| compound | case | method | remark | enthalpy change of the reaction at 298 K [eV] |
|---|---|---|---|---|
| reaction Ru(cymene)(tmm)(g) + 2 (CH3)3CNH2(g) → Ru(s) + 10 C2H4(g) + 2 HCN(g) | cymene: p-cymene, tmm: trimethylenemethane | CCSD(T) with measured sublimation enthalpies | - | 9.02 |
| reaction Ir(C2H4)2Cp(g) + 5/2 H2(g) → Ir(s) + 9/2 C2H4(g) | - | ωB97M-V with measured sublimation enthalpies | this method missed its lab check | -0.01 |
| molybdenum film growth reaction MoO2I2(g) + 3 HCOOH(g) → Mo(s) + 3 CO2(g) + 2 H2O(g) + 2 HI(g) | - | CCSD(T) with measured sublimation enthalpies | - | -0.92 |
| reaction Rh(acac)(cod)(g) + 3/2 CH3CH(CH3)OH(g) → Rh(s) + 3/2 CH3C(CH3)O(g) + CH2CO(g) + 5 C2H4(g) + CO(g) | acac: acetylacetonate, cod: 1,5-cyclooctadiene | ωB97M(2) with measured sublimation enthalpies | the same calculation in ωB97M-V missed its lab check | 5.12 |